Calculated properties

According to transition-state theory on ωB97M-V//r²SCAN+rVV10, the reaction O-H* + MoO2Br2 → O-MoO2Br* + HBr at a full inhibitor layer of acetylacetone (enol) (bound by Hacac + OH* → C5H7O2* + H2O; 3.6 per nm²), less one molecule per cell, on amorphous Al2O3 with 7.2 OH per 100 Å² of surface (1.11 nm² cell, gas at 10 Pa) (remark: not checked against measurements; an unconfirmed saddle; one patch of a glass that a learned potential made; the slab has a lower form; with estimated vibrations) has a Arrhenius activation energy of the reaction from the adsorbed state (400 °C) of 0.53 eV, a log10 of the rate constant of the reaction from the adsorbed state in s⁻¹ (400 °C) of 9.3, a log10 of the reverse rate constant in s⁻¹ (400 °C) of 11.9 and a log10 of the reaction probability per collision (400 °C) of -0.1.
According to PBEsol (partly with r²SCAN force constants) + T-matrix and Boltzmann transport, a substitutional chlorine impurity at the arsenic site in zinc-blende boron arsenide (neutral, 2 unpaired electrons) (remark: the same calculation in r2SCAN missed its lab check; leaves out scattering by the defect's spin or reorientation; from a small supercell, whose images affect the defect strongly) has a lattice thermal conductivity at 300 K (1e17 defects/cm³) of 1230 W/(m K), a lattice thermal conductivity at 300 K (1e18 defects/cm³) of 1060 W/(m K), a lattice thermal conductivity at 300 K (1e19 defects/cm³) of 493 W/(m K), a lattice thermal conductivity at 300 K (1e20 defects/cm³) of 131 W/(m K) and a lattice thermal conductivity at 300 K (1e21 defects/cm³) of 42.8 W/(m K).
According to HSE06 on r²SCAN geometries, c-Ge (Fd-3m) at a substitutional As doping level of 6.8×10²⁰ cm⁻³ (atomic fraction 1.56%) (periodic array of neutral dopants, at the undoped r2SCAN lattice, no spin-orbit coupling, conduction band edge taken at L) (remark: this method missed its lab check; the band edge that is followed isn't the host's outermost in this method) has a calculated change in the band gap on doping (between the host-like band edges) of -0.043 eV.
According to r²SCAN-D4/SMD//B3LYP-D4, aqueous Ge-O scission with HF as the etching species (Ge(OH)3-OSiH3 cluster for SiGe oxide) (3 further explicit waters, etchant at 1 mol/L, associative path) (remark: this method missed its lab check) has a Gibbs energy barrier at 25 °C (largest rise from the reactants or any minimum reached first) of 25.5 kJ/mol and a log10 of the Eyring rate per bond in s⁻¹ (25 °C, 1 mol/L of etchant) of 8.3.
According to DD-r²SCAN, a substitutional silver impurity at the silicon site in 4H-silicon carbide (on the hexagonal site of Si, net spin 1 μB at charge -2 and 0 μB at charge -3, in a metastable form at charge -3) (remark: such barriers missed their lab check, and real ones can be far lower) has a classical capture barrier from the configuration-coordinate curves (electron capture at charge -2) of 0.24 eV and a Marcus capture barrier (electron capture at charge -2) of 0.25 eV.
At the ωB97M-V//ωB97X-D3(BJ) level, the gas-phase dissociative electron attachment e⁻ + ZnEt(tBu) → Zn(tBu)⁻ + C2H5 (remark: not checked against measurements) shows a thermochemical threshold energy at 0 K of 1.81 eV.
According to r²SCAN, a Zn atom (bonded to 5 O; to 4 O without the defect; 2.30 Å from the defect) at interstitial H (charge -1; as a hydroxyl; nearest metals Zn at 2.3 Å, Zn at 2.5 Å, Zn at 2.6 Å, In at 2.7 Å and Zn at 3.0 Å) in amorphous ternary oxide containing indium and zinc in a mole ratio of 1 to 3 (remark: not checked against measurements; a learned potential made the glass; it may ionize in a larger cell; metals trap two of the electrons, and in HSE06 such forms are almost never as stable as charge +1; without the cell's charged background, about 0.2 eV higher per unit of positive charge; with the core hole its sign may differ) has an initial-state Zn 1s binding-energy shift (relative to its element's mean in the defect-free film) of 0.28 eV and an initial-state Zn 1s binding-energy shift (relative to the same atom without the defect) of -0.08 eV.
According to PBEsol ΔSCF on r²SCAN+rVV10 geometries, a surface Ir atom (bonded to 9 Ir, and to Ga of the adsorbate; level with the adsorbate-free surface's top heavy atom; one of 3 alike) beside the adsorbed product of the step GaMe3 → GaMe2* + Me* on bare Ir(111) (coverage 0.98 per nm²) (remark: its lab check passed, but had no case like this; the product may have lower forms) has a core-level Ir 4f7/2 binding energy (from the Fermi level, calibrated to one measured line) of 60.35 eV and a core-level Ir 4f7/2 binding-energy shift (relative to the substrate's own line) of -0.45 eV.